CaF2 in Fm-3m, interstitial As atom (As_i) by r²SCAN (remark: this charge state isn't settled) → minimum As–Ca interatomic distance in charge state -2 2.59 Å, minimum As–Ca interatomic distance in charge state -3 2.57 Å